Computed values

r²SCAN gives the Ni20Y6P13(10-10) surface [P-6] (terminated by half a layer of Y, with P beneath) a work function Φ of 3.82 eV.
r²SCAN predicts that the MgSi23(110) surface [Pm-3n] (terminated by 2 Si, with 2 Si, Si and Si beneath) has a work function Φ of 4.49 eV.